First-principles data

- Bi₆Ga₅In (space group P3m1, trigonal): DFT (r2SCAN) lattice constant a 4.551 Å, lattice constant c 22.17 Å, density 7.171 g/cm³, mean distance to the nearest neighbour 2.762 Å, shortest distance from Bi to its first shell of neighbours 2.745 Å, longest distance from Bi to its first shell of neighbours 2.913 Å
- ordered ZnS₀.₂Te₀.₈ (space group R3m, rhombohedral): vdW-DF-cx volume 27.3 Å³ per atom
- Hg₂Pb₃Se₅ (space group R3m, rhombohedral): DFT (r2SCAN) calculated smallest direct gap 0.786 eV
- GaBrI2 (space group C2/m), at 3 GPa: r2SCAN+D3(BJ) volume 33.5 Å³ per atom